Calculated properties

[HSE06 ΔSCF on r2SCAN+rVV10 geometries] hydroxyl-covered monoclinic HfO2(-111) with OH densities of 2.3 nm⁻² (terminal) and 2.3 nm⁻² (bridging), N atom (bonded to N and C; accepting an H bond from O) of intact adsorbed benzotriazole, adsorbed at an areal density of 0.76/nm² (remark: not checked against measurements): core-level N 1s binding-energy shift (relative to N bonded to N and C in gaseous benzotriazole) = -0.28 eV
[r2SCAN ΔSCF on r2SCAN+rVV10 geometries] OH-terminated α-cristobalite SiO2(101) bearing 4.9 single Si–OH groups per square nanometer, N atom (in C4H12N2Sn; bonded to 2 C and Sn) of the adsorbed product of the step O-Sn(NMe2)3* + H → O-Sn(NMe2)2* + HNMe2 (earlier: Sn(NMe2)4 binds at O-H and loses NMe2 as HNMe2), adsorbed at an areal density of 0.61/nm² (remark: not checked against measurements; the product may have lower forms; about the mean of a spin-split line): core-level N 1s binding-energy shift (relative to N bonded to 2 C and Sn in gaseous Sn(NMe2)4) = 0.17 eV, initial-state part of the N 1s shift (relative to N bonded to 2 C and Sn in gaseous Sn(NMe2)4) = 1.95 eV, final-state (screening) part of the N 1s shift (relative to N bonded to 2 C and Sn in gaseous Sn(NMe2)4) = -1.78 eV
[r2SCAN ΔSCF on r2SCAN+rVV10 geometries] clean Si(100)-p(2×2) with buckled dimers, N atom (in C2H6N; bonded to 2 C, and to Si of the surface) of reacted SiH3(NMe2) (split into SiH3 (on Si) and C2H6N (on Si)), adsorbed at an areal density of 0.85/nm² (remark: not checked against measurements; other products may be lower): core-level N 1s binding-energy shift (relative to N bonded to 2 C and Si in gaseous SiH3(NMe2)) = -1.10 eV, initial-state part of the N 1s shift (relative to N bonded to 2 C and Si in gaseous SiH3(NMe2)) = 1.06 eV, final-state (screening) part of the N 1s shift (relative to N bonded to 2 C and Si in gaseous SiH3(NMe2)) = -2.16 eV
[HSE06 ΔSCF on r2SCAN geometries] β-Si3N4, (V_N–V_Si) defect complex, charge -1, on the N site with 3 Si at 1.73 Å and the N site with 3 Si at 1.73 to 1.74 Å, atom: N with 1 N at 1.52 Å and 2 Si at 1.72 to 1.76 Å, part of the defect (remark: such values missed their lab check): core-level N 1s binding-energy shift (relative to the mean over N's sites in the perfect crystal) = 0.61 eV
[r2SCAN ΔSCF] wurtzite GaN, (Al_Ga–N_i) defect complex, charge -1, atom: N with 1 N at 1.49 Å, 2 Ga at 1.80 to 2.12 Å and 1 Al at 1.85 Å, part of the defect (remark: such values missed their lab check): core-level N 1s binding-energy shift (relative to the perfect crystal) = -1.09 eV, initial-state part of the N 1s shift (relative to the perfect crystal) = -1.51 eV, final-state (screening) part of the N 1s shift (relative to the perfect crystal) = 0.42 eV
[HSE06 ΔSCF] Si3N4 on (001)-oriented Si, N atom (bonded to 3 Si at 1.70 to 1.72 Å; 2.6 Å from the defect's centre; 2.1 Å into the amorphous Si3N4 from the interface) at interstitial H (charge -1; 1.1 Å into the amorphous Si3N4 from the interface) in a stack (remark: atoms' shifts narrowly missed their lab check; one small model of the interface): core-level N 1s binding-energy shift (relative to the mean line inside the amorphous Si3N4 without the defect) = -0.99 eV
[PBEsol ΔSCF on r2SCAN+rVV10 geometries] clean (111) surface of iridium, N atom (in C6H18N3Si; bonded to 2 C and Si, and to Ir of the surface; one of 2 alike) of reacted SiH(NMe2)3 (split into C6H18N3Si (on Ir) and H (on Ir)), adsorbed at an areal density of 0.98/nm² (remark: not checked against measurements; other products may be lower): core-level N 1s binding-energy shift (relative to N bonded to 2 C and Si in gaseous SiH(NMe2)3, after adding the adsorbate-free surface's work function) = 0.99 eV
[RPBE ΔSCF on r2SCAN+rVV10 geometries] clean (0001) surface of ruthenium, N atom (bonded to 2 C and Si, and to Ru of the surface; one of 2 alike) of intact adsorbed SiMe2(NMe2)2, adsorbed at an areal density of 0.99/nm² (remark: not checked against measurements): core-level N 1s binding-energy shift (relative to N bonded to 2 C and Si in gaseous SiMe2(NMe2)2, after adding the adsorbate-free surface's work function) = 0.97 eV
[PBEsol ΔSCF on r2SCAN geometries] α-Al2O3, N_O defect, charge +3, atom: N with 2 O at 1.49 to 1.51 Å and 3 Al at 2.09 to 2.27 Å, part of the defect (remark: such values missed their lab check): core-level N 1s binding-energy shift (relative to N on O's site at charge -1) = 8.48 eV
[HSE06 ΔSCF on r2SCAN geometries] 2H-AlN, P_Al defect, charge -2, atom: N with 1 P at 1.85 Å and 3 Al at 1.85 to 1.90 Å, 1.8 Å from the defect (remark: such values missed their lab check): core-level N 1s binding-energy shift (relative to the perfect crystal) = -0.72 eV
[r2SCAN ΔSCF on HSE06 geometries] Si3N4 on polar Al0.25Ga0.75N surfaces, N atom (bonded to 3 Si at 1.74 to 1.78 Å; 2.4 Å from the defect's centre; 5.7 Å into the amorphous Si3N4 from the interface at the metal face (0001) of Al0.25Ga0.75N) at interstitial H (charge -1; 4.9 Å into the amorphous Si3N4 from the interface at the metal face (0001) of Al0.25Ga0.75N) in a stack (remark: atoms' shifts narrowly missed their lab check; one small model of the interface): core-level N 1s binding-energy shift (relative to the same atom without the defect) = -1.05 eV